| Compound | Symmetry | System | Functional | Remark | Result |
|---|---|---|---|---|---|
| wurtzite AlN | P63mc | Hf on Al's site next to Li on Al's site, charge +1, spin 1, about Cs symmetry, nucleus: Al with 4 N at 1.87 to 1.89 Å, 1.89 Å from the atom with the most spin, mean of 2 alike, the higher in isotropic coupling's size of 2 such | DFT-HSE06 | the isotropic part lacks core polarization | smallest-magnitude principal value of the ²⁷Al hyperfine tensor -13.1 MHz; intermediate-magnitude principal component of A(²⁷Al) -14.6 MHz; aluminum-27 A-tensor principal value with the largest magnitude -15.0 MHz |
| reaction Si3H8* + Cl* → SiH3SiH2SiH2* + HCl* on Ru/Si-terminated CsCl-type RuSi(110) precovered with 7.2 Cl per nm² | - | 0.97 nm² cell | harmonic transition-state theory on r2SCAN+rVV10//rev-vdW-DF2 | the same calculation in rev-vdW-DF2 missed its lab check on clean surfaces' barriers; the surface itself rearranges; the layer rearranges into a higher form than its reference, and a lower one may exist; it may split as it lands; the barrier may be too high, as the path starts above the reactants' lowest state; the barrier may be too low, as DFT didn't follow the whole path | log10 of the forward reaction rate per site in s⁻¹ at unit coverages and 200 °C -15.0; log10 of the forward reaction rate per site in s⁻¹ at unit coverages and 300 °C -9.9; log10 of the forward reaction rate per site in s⁻¹ at unit coverages and 400 °C -6.4 |
| perovskite (SrZrO3)_8 cell with La occupying 1 and Na occupying 1 of the Sr positions | - | lowest arrangement found, stress-free, space group Pm, pseudocubic axes a ≤ b ≤ c | PBEsol on r2SCAN+rVV10 geometries | not checked against measurements | average BEC of Sr along a 2.46 e; average Born dynamical charge of Sr along b 2.46 e; site-averaged BEC of Sr along c 2.55 e; average BEC of La along a 4.33 e; average Born dynamical charge of La along b 3.93 e; site-averaged BEC of La along c 3.80 e |
| amorphous ternary oxide containing indium and gallium in a mole ratio of 2 to 1 | - | O atom (bonded to 2 In and 1 Ga; 2.72 Å from the defect) at an O vacancy (charge +2; the missing O was bonded to 2 In and 2 Ga; nearest metals In at 1.8 Å, Ga at 2.1 Å, In at 2.2 Å, Ga at 2.6 Å and Ga at 3.4 Å) | DFT-r2SCAN | not checked against measurements; a learned potential made the glass; includes a lasting rearrangement of the glass; without the cell's charged background, about 0.2 eV higher per unit of positive charge; with the core hole its sign may differ | O 1s binding energy shift in the initial-state approximation, relative to the O mean in the pristine film -0.67 eV; O 1s BE shift (initial state only, same atom, defective minus pristine) -0.56 eV |
| gaseous Gd(C13H28N3)(C5H5)2 (C13H28N3 has SMILES CC(C)N=C([N-]C(C)C)N(C(C)C)C(C)C) | - | from the crystal with space group P21/c, 4 formula units per primitive cell, hypothetical packing copied from the Y analogue | rev-vdW-DF2 | - | μ 2.89 D; average Gd–N bond length 2.365 Å; average Gd–C bond length 2.688 Å |
| hydrogen-terminated diamond (001) (2×1) surface | - | neutral Si atom on C's site, 1.01 nm² cell | r2SCAN+rVV10 | - | average Si-host bond distance d_avg (surface atomic layer) 1.85 Å; mean Si–host bond length d_avg at a site in the second atomic layer 1.80 Å; mean Si–host bond length in the third atomic layer (between the dimer rows) 1.76 Å; mean Si–host bond length in the fourth atomic layer (between the dimer rows) 1.75 Å; mean Si–host bond length at a layer-4 site under a dimer row 1.71 Å; d_avg of the Si–host bonds with Si in atomic layer 6 1.72 Å |
| F-43m GaSb host with tin incorporated at 1.56% of the gallium lattice positions (2.7×10²⁰ cm⁻³) | - | periodic array of neutral dopants, at the undoped r2SCAN+rVV10 lattice | DFT-r2SCAN | the same calculation in HSE06 missed its lab check | spin-orbit correction to the optical effective mass m*_opt in a rigid-band model of the pristine host at equal electron density 1 % |
| vacant O site in low-density amorphous InGaZnO4 (mass density 5.24 g/cm³) | - | 168-atom sample no. 3 | HSE06 + transition-state theory with r2SCAN prefactors | a learned potential made the glass; not checked against measurements; corrected for the glass's own relaxation | Ea(D) of the defect (q = +2, 100–400 °C) 1.65 eV; log10 of the Arrhenius prefactor of the diffusivity in cm²/s for charge +2 between 100 and 400 °C -0.1 |
| hydroxylated (-111) surface of monoclinic ZrO2 with 4.5 bridging OH groups per nm² | - | band of the Zr-O stretch of OH bonded to Zr (one mode per cell) at the reacting site after the step O-HfCl3* + H2O → O-HfCl2(OH)* + HCl (earlier: HfCl4 binds at O-H and loses Cl as HCl), 1.3 nm² cell | rev-vdW-DF2 | the product may have lower forms | mean bond distance of the stretching bonds 2.088 Å |
| zircon-type ZrSiO4 | - | (N_O + N_O) complex, charge -1, spin 1/2, about C1 symmetry, nucleus: Zr with 7 O at 2.13 to 2.30 Å and 1 N at 2.16 Å, 2.16 Å from the atom with the most spin | r2SCAN on HSE06 geometries | this charge is never the stable one; the isotropic part lacks core polarization; in a test radical the isotropic part was over 25% off the all-electron value | b(⁹¹Zr) (axial hf coupling, A∥ = a + 2b) -1.04 MHz |
| initially clean Rh(111) after adsorption of 24.1 F atoms per nm² | - | removal of one surface atom as RhF(g), 0.75 nm² cell | rev-vdW-DF2//r2SCAN+rVV10 | not checked against measurements; a rebuilt layer, which a real surface needn't reach; an upper bound; its electronic state is in doubt; r2SCAN+rVV10's magnetism here may be an artefact | energy of removal at the most favourable site found, using surface ligands where any are needed 5.71 eV |
| Ta-doped Σ5 (210)[001] symmetric tilt grain boundary of bcc W | - | one solute atom per 0.90 nm² | RPBE | the same calculation in r2SCAN missed its lab check | min E_seg vs. substitutional solute in bulk W (E_seg < 0: segregation favored) -0.30 eV |
| O interstitial close to the Si(001)/HfSiO4 interface | - | 0.8 Å into the amorphous HfSiO4 from interface 2, the lower (001) face of Si against HfSiO4, bonded to 2 Hf at charge 0, bonded to 1 Hf + 1 Si at charge -2 | DFT-r2SCAN | one site in one model; shallow levels aren't counted; includes a wider rearrangement of the stack; the defect moves or rebonds away from this site; its depth differs with its charge | q(EF = E_VBM), Si 0.00 e; stable charge state at the Si CBM -2 e |
| dissociation of adsorbed Al(C2H5)3 into adsorbed Al(C2H5)2 and C2H5 on the Al/Sc-terminated Al3Sc(111) surface bearing 5.2 I atoms per nm² | - | 1.16 nm² cell | r2SCAN+rVV10//rev-vdW-DF2 | the same calculation in rev-vdW-DF2 missed its lab check on clean surfaces' barriers; the saddle has no imaginary mode on a rigid slab; any barrier to entering the layer is left out | transition-state energy referenced to the vapour-phase reactant -0.31 eV |
| rupture of the silicon–oxygen bond of the low-k organosilicate model compound Si(OSiH3)(CH3)2-OSiH3 by the H2F3⁻ anion in an aqueous medium | - | 3 further explicit waters, etchant at 1 mol/L, associative path | ωB97M-V/SMD//B3LYP-D4 | this method missed its lab check | electronic energy ΔE of the prereaction complex referenced to the free reactants -30.0 kJ/mol; Eel(TS1) − Eel(separated reactants) for Si–F bond formation with 2 H transfers 8.4 kJ/mol; electronic energy change on forming the intermediate adduct from the isolated reactants -3.2 kJ/mol; Eel(TS2, Si–O cleavage) − Eel(separated reactants) 0.6 kJ/mol; product complex (PC) electronic energy relative to infinitely separated reactants -39.9 kJ/mol |
| an extra Hf atom in hydrogenated amorphous silicon nitride (SiN:H) with 20% H | - | charge +2, Fermi level at mid-gap, mean over cells' lowest sites | DFT-r2SCAN | not checked against measurements; the glass is a bond-switching model | incorporation energy with respect to bulk Hf 0.68 eV; E_sol (ref. free Hf atom) -5.68 eV |
| gaseous Pt(CO)2(thf)⁺ | - | doublet, cation of: dicarbonyl(tetrahydrofuran)platinum | ωB97X-D3(BJ) | - | zero point energy (ZPE) 3.686 eV |
| a-In–Ga–Zn–O with cation ratio In:Ga:Zn = 2:1:3 | - | O atom (bonded to 4 Zn; 3.69 Å from the defect) at interstitial H (charge -1; as a hydroxyl; nearest metals Zn at 2.5 Å, Zn at 2.6 Å, Zn at 2.6 Å, Ga at 2.7 Å and In at 2.7 Å) | DFT-r2SCAN | not checked against measurements; a learned potential made the glass; it may ionize in a larger cell; metals trap two of the electrons, and in HSE06 such forms are almost never as stable as charge +1; without the cell's charged background, about 0.2 eV higher per unit of positive charge; with the core hole its sign may differ | O 1s binding energy shift in the initial-state approximation, relative to the O mean in the pristine film 0.35 eV; O 1s BE shift (initial state only, same atom, defective minus pristine) 0.05 eV |
| inward migration of O at the NbSi2(10-12) surface with Si termination | - | 1.0 O atoms/nm², from its most stable site up to 2.15 Å deep to that 2.15 to 4.3 Å deep | BEEF-vdW on rescaled rev-vdW-DF2 geometries | not checked against measurements; a lower route may have been missed; not the effective barrier, as the route passes a lower minimum that would trap the atom | energy of the saddle point relative to the starting site, without zero-point energy 1.49 eV |
| rutile SnO2 | - | (V_O + Zn_Sn) complex, charge +1, spin 1/2, about Cs symmetry, nucleus: Sn with 6 O at 2.06 to 2.08 Å, 4.82 Å from the atom with the most spin, mean of 2 alike | PBEsol on HSE06 geometries | the isotropic part lacks core polarization | isotropic ¹¹⁹Sn hyperfine coupling constant A_iso 23.1 MHz; A_dip(¹¹⁹Sn) (A∥ = A_iso + 2A_dip) -0.25 MHz |
| single interstitial Li atom in a-TiSi2O6 | - | Fermi level at mid-gap | PBEsol on r2SCAN geometries | not checked against measurements; a learned potential made the glass | ground-state charge state 1 e |
| SiH2Cl on CH3CH(CH3)O-covered C54 TiSi2(111) (Si-terminated, initially 4.4 CH3CH(CH3)O/nm²) | - | 1.36 nm² cell | r2SCAN+rVV10//rev-vdW-DF2 | the same calculation in rev-vdW-DF2 missed its lab check on clean surfaces; the surface itself rearranges; the layer rearranges into a higher form than its reference, and a lower one may exist; the layer has a lower arrangement that the search missed; the search may have missed a lower arrangement of the layer | reaction energy to form it from the gases SiH4, HCl and H2 -0.30 eV; change in adsorption energy relative to the clean surface (positive = weaker binding) 1.04 eV |
| GaN | - | Fe_i diffusion, path: the lowest for long-range travel within one plane, charge +1 | DFT-PBEsol | a rival form or path lies close; the supercell may bias an open shell's anisotropy; not checked against measurements | lowest eigenvalue of the saddle-point elastic dipole tensor relative to the orientation-averaged ground state (positive for lattice expansion) -2.3 eV; intermediate principal value of the saddle-point elastic dipole tensor relative to the orientation-averaged ground state (positive = expansive) 2.3 eV; highest principal value of the activation elastic dipole tensor (saddle point minus orientation-averaged ground state, positive for expansion) 7.6 eV |
| Re | P63/mmc | O trapped at a vacancy, O next to 3 Re, including the vacancy's formation, O taken from O2 gas | RPBE on rescaled r2SCAN geometries | not checked against measurements | solution energy E_sol excluding zero-point energy 1.50 eV; impurity solution energy after r2SCAN zero-point correction 1.55 eV |